HSE06 run on regular Si–Si bond with an extra H near the interface of SiO2 on Si0.5Ge0.5(001) strained to the silicon lattice, distance from interface 1 into the Si0.5Ge0.5: 1.6 Å (remark: one site in one model; its depth differs with its charge; this method missed its lab check) finished: isotropic Ge-73 hyperfine coupling of the atom with the most spin (charge state 0) = -141.0 MHz